With PBE+D3(BJ), we obtain for hexagonal PbSi4C7 (P-6, No. 174) (under uniaxial strain of -1.5% in the [1-100] direction) an energy difference ΔE with respect to the unstrained lattice of 4.556 meV/atom and a uniaxial tensile stress (negative in compression) of -7.185 GPa.

With PBE+D3(BJ), we obtain for trigonal ordered W0.5Mo0.5SSe (P3m1, No. 156) (under uniaxial strain of +1% in the [11-20] direction) an energy difference ΔE with respect to the unstrained lattice of 1.129 meV/atom and a uniaxial tensile stress (negative in compression) of 2.011 GPa.

Calculations on trigonal PbSiGe2 (P3m1, No. 156) (shear strain of +2.4% between the [11-20] and [1-100] directions) with MACE-MPA-0 (machine-learned potential) yield an energy difference ΔE with respect to the unstrained lattice of 1.044 meV/atom and a shear component of the stress tensor of 0.517 GPa.

Calculations on rutile MgF2 (P42/mnm) (-1% biaxial strain in the (001) plane) with PBE+D3(BJ) yield an energy difference ΔE with respect to the unstrained lattice of 1.737 meV/atom and an average of the two in-plane principal stresses (tension taken as positive) of -1.888 GPa.

Calculations on a sheet of PtSe2 (+2.4% uniaxial strain in its plane, at right angles to a shortest lattice vector) with PET-OMat-S (machine-learned potential) yield an energy difference ΔE with respect to the unstrained lattice of 4.325 meV/atom and a 2D uniaxial stress σ (positive in tension) of 1.454 N/m.

Calculations on hexagonal NbSSe (P-6m2, No. 187) (under uniaxial strain of +3% in the [0001] direction) with DFT-LDA yield an energy difference ΔE with respect to the unstrained lattice of 3.277 meV/atom and a uniaxial tensile stress (negative in compression) of 1.572 GPa.

With MACE-MPA-0 (machine-learned potential), we obtain for NiCoPt2 (Cmmm) (-2% biaxial strain in the (010) plane) an energy difference ΔE with respect to the unstrained lattice of 10.35 meV/atom and an average of the two in-plane principal stresses (tension taken as positive) of -6.633 GPa.

With PET-OMat-S (machine-learned potential), we obtain for CuAu-ordered Ga2SbAs (P-4m2) (+1.6% biaxial strain in the (100) plane, other dimensions held) an energy difference ΔE with respect to the unstrained lattice of 5.131 meV/atom and an average of the two in-plane principal stresses (tension taken as positive) of 1.829 GPa.

With DFT (PBEsol), we obtain for monoclinic ordered InP0.25As0.25Sb0.5 (Cm, No. 8) (+1% equibiaxial strain in (001)) an energy difference ΔE with respect to the unstrained lattice of 1.423 meV/atom and an average of the two in-plane principal stresses (tension taken as positive) of 0.756 GPa.

With SevenNet-0 (machine-learned potential), we obtain for cubic Si4Ge3C (P-43m, No. 215) (under uniaxial strain of +2% in the [111] direction) an energy difference ΔE with respect to the unstrained lattice of 2.069 meV/atom and a uniaxial tensile stress (negative in compression) of 1.816 GPa.

With GFN1-xTB (tight binding), we obtain for hexagonal BN (P-6m2, No. 187) (-2.4% equibiaxial strain in (0001)) an energy difference ΔE with respect to the unstrained lattice of 38.48 meV/atom and an average of the two in-plane principal stresses (tension taken as positive) of -29.38 GPa.

With GFN1-xTB (tight binding), we obtain for tetragonal SiC3 (P-4m2, No. 115) (+4.5% equibiaxial strain in (001)) an energy difference ΔE with respect to the unstrained lattice of 50.65 meV/atom and an average of the two in-plane principal stresses (tension taken as positive) of 20.61 GPa.

Calculations on InGa4P3As2 (R3m) (+2% biaxial strain in the (10-10) plane) with MACE-MPA-0+D3(BJ) (machine-learned potential) yield an energy difference ΔE with respect to the unstrained lattice of 7.663 meV/atom and an average of the two in-plane principal stresses (tension taken as positive) of 2.690 GPa.

With Tersoff (force field), we obtain for trigonal ordered Ge0.625Si0.375 (P3m1, No. 156) (under uniaxial strain of -1.6% in the [11-20] direction) an energy difference ΔE with respect to the unstrained lattice of 2.480 meV/atom and a uniaxial tensile stress (negative in compression) of -2.283 GPa.

With vdW-DF-cx, we obtain for PbGeO3 (Pm-3m) (-2% uniaxial strain along [001]) an energy difference ΔE with respect to the unstrained lattice of 3.164 meV/atom and a uniaxial tensile stress (negative in compression) of -4.352 GPa.

With MACE-MPA-0 (machine-learned potential), we obtain for monoclinic Nb5Ti2 (C2/m, No. 12) (+2% equibiaxial strain in (001)) an energy difference ΔE with respect to the unstrained lattice of 4.190 meV/atom and an average of the two in-plane principal stresses (tension taken as positive) of 2.098 GPa.

Calculations on monoclinic Cd2As3I (C2/c, No. 15) (+4.5% equibiaxial strain in (001)) with DFT (PBEsol) (remark: doubtful) yield an energy difference ΔE with respect to the unstrained lattice of 27.43 meV/atom.

Calculations on monoclinic Al3Ag2Co2 (Cm, No. 8) (under uniaxial strain of +2% in the [001] direction) with EAM (force field) (remark: doubtful: it relaxed to a cell whose proportions differ from the given one's by over 8%) yield an energy difference ΔE with respect to the unstrained lattice of 2.872 meV/atom and a uniaxial tensile stress (negative in compression) of 2.952 GPa.

With PET-OMAD-S (machine-learned potential), we obtain for orthorhombic SnHfO4 (Cmmm, No. 65) ((001)-plane biaxial strain: +3%, cell clamped out of plane) an energy difference ΔE with respect to the unstrained lattice of 26.39 meV/atom and an average of the two in-plane principal stresses (tension taken as positive) of 10.56 GPa.

With DFT (PBEsol), we obtain for wurtzite AlAs (P63mc) (-1% biaxial strain in the (10-10) plane) an energy difference ΔE with respect to the unstrained lattice of 2.115 meV/atom and an average of the two in-plane principal stresses (tension taken as positive) of -1.467 GPa.

With PBE+D3(BJ), we obtain for orthorhombic SiSe2 (Ibam, No. 72) (+1.5% equibiaxial strain in (100)) an energy difference ΔE with respect to the unstrained lattice of 1.954 meV/atom and an average of the two in-plane principal stresses (tension taken as positive) of 0.824 GPa.

With SevenNet-0 (machine-learned potential), we obtain for HfGe4SiN8 (R3m) (+0.8% biaxial strain in the (10-10) plane) an energy difference ΔE with respect to the unstrained lattice of 1.440 meV/atom and an average of the two in-plane principal stresses (tension taken as positive) of 2.723 GPa.

With DFT (PBE), we obtain for orthorhombic In2NAs (Pmn21, No. 31) (+2.4% equibiaxial strain in (001)) (remark: doubtful) an energy difference ΔE with respect to the unstrained lattice of 8.869 meV/atom.

With DFT (PBE), we obtain for a sheet of ordered Sn0.5Ge0.5Bi2Te4 (+1.2% in-plane biaxial strain) an energy difference ΔE with respect to the unstrained lattice of 2.048 meV/atom and a mean in-plane stress (σxx + σyy)/2 (negative in compression) of 1.095 N/m.